First-principles data

- In-Zn-O in the amorphous phase (In:Zn at. ratio 1:3), O atom (bonded to 2 In and 2 Zn; 3.12 Å from the defect) at interstitial H (charge +1; as a hydroxyl; nearest metals Zn at 2.2 Å, Zn at 2.5 Å, In at 2.7 Å, In at 2.8 Å and Zn at 2.8 Å): HSE06 on r²SCAN geometries (remark: such values missed their lab check; a learned potential made the glass) quadrupole coupling C_Q of ¹⁷O 1.66 MHz
- Ga-Zn-O in the amorphous phase (Ga:Zn at. ratio 1:5), O atom (bonded to 3 Zn; to 4 Zn without the defect; 2.67 Å from the defect) at an O vacancy holding one H (charge +1; as H on metal; the missing O was bonded to 4 Zn; nearest metals Zn at 1.9 Å, Zn at 2.0 Å, Zn at 2.0 Å, Zn at 2.4 Å and Zn at 3.1 Å): HSE06 on r²SCAN geometries (remark: such values missed their lab check; a learned potential made the glass) quadrupole coupling C_Q of ¹⁷O 2.97 MHz
- Ga-Zn-O in the amorphous phase (Ga:Zn at. ratio 5:1), O atom (bonded to 3 Ga; 2.38 Å from the defect) at interstitial H (charge -1; as H on metal; nearest metals Ga at 1.7 Å, Ga at 1.9 Å, Ga at 2.7 Å, Ga at 3.3 Å and Ga at 3.4 Å): LAK on r²SCAN geometries (remark: such values missed their lab check; a learned potential made the glass; usually not the lowest form at this charge) quadrupole coupling C_Q of ¹⁷O 5.27 MHz
- Ga-Zn-O in the amorphous phase (Ga:Zn at. ratio 1:2), O atom (bonded to 4 Zn; 2.77 Å from the defect) at an O vacancy holding one H (charge -1; as H on metal; the missing O was bonded to 1 Ga and 3 Zn; nearest metals Ga at 1.7 Å, Zn at 1.9 Å, Zn at 2.1 Å, Zn at 2.3 Å and Ga at 3.5 Å): HSE06 on r²SCAN geometries (remark: such values missed their lab check; a learned potential made the glass; metals trap two of the electrons, and in HSE06 such forms are almost never as stable as charge +1; the sign means little, as η is near 1) quadrupole coupling C_Q of ¹⁷O 2.89 MHz